Simulation summary

InMg4PSe4 (Pmc2_1, orthorhombic) was studied in r²SCAN+rVV10, where its volume equals 25.9 Å³/atom.

ordered Ta0.25Nb0.75C (Cmmm, orthorhombic) was studied in DFT (r2SCAN), where its shear modulus equals 219 GPa and its Young's modulus equals 535 GPa.

AuP (Imma) was studied in the learned potential PET-MAD, at its own relaxed structure and not DFT's, where its volume in a learned potential, at its own relaxed structure equals 24.47 Å³ per atom, its formation energy in a learned potential, at its own relaxed structures equals -0.155 eV per atom and its energy above rivals in a learned potential, at its own relaxed structures equals -23 meV per atom.

Fe3Mg2BiO9 (P6_322, hexagonal) was studied in r²SCAN+U, where its shear modulus equals 73 GPa and its Young's modulus equals 191 GPa.

Within hybrid DFT (HSE06), AlLiH4 (Pnma, orthorhombic) is found to have a theoretical band gap of 4.66 eV.

ordered Mg0.5Zn2.5Os (Amm2, orthorhombic) was studied in DFT (r2SCAN), where its density equals 10.86 g/cm³, its energy above competing phases equals 201 meV/atom, its cohesive energy equals 3.07 eV/atom and its states at Fermi level equals 0.40 per eV per atom.

Within DFT (r2SCAN), Na3FeSc2Ir2O9 (P63/mmc) is found to have a shear modulus of 75 GPa and a Young's modulus of 190 GPa.

NaSrP (Pnma) was studied in DFT (r2SCAN), where its bulk modulus equals 40 GPa.